DFT results

Crystal & Symmetry & Theory & Result \\
\hline
Mg₃Be₈Al₆GeSiN₁₆ & P3m1, No. 156 & HSE06 & computed band gap 4.17 eV \\
BaO & Cmcm, No. 63 & HSE06+D3 & volume 20.3 Å³ per atom \\
Zr₂WOs₃ (213̄1) & R3̄m, No. 166 & r2SCAN & work function 3.94 eV \\
CaMn2GaSiTe6 & P31c & r2SCAN & volume 28.7 Å³ per atom \\